Calculated properties

| formula | system | functional | remark | Ga 2p core-level binding energy shift relative to the Ga average in the defect-free film [eV] |
|---|---|---|---|---|
| amorphous InGaZnO4 | Ga atom (neighbours O at 1.82, 1.84 and 1.87 Å; H at 1.59 Å; nearest metal In at 2.87 Å; 1.59 Å from the defect) at an O vacancy holding one H (charge -1; as H on metal; the missing O was bonded to 1 In, 2 Ga and 1 Zn; nearest metals Ga at 1.8 Å, Ga at 2.1 Å, In at 2.3 Å, Zn at 2.4 Å and In at 3.7 Å) | r²SCAN ΔSCF | not checked against measurements; a learned potential made the glass; metals trap two of the electrons, and in HSE06 such forms are almost never as stable as charge +1; without the cell's charged background, about 0.2 eV higher per unit of positive charge | -0.30 |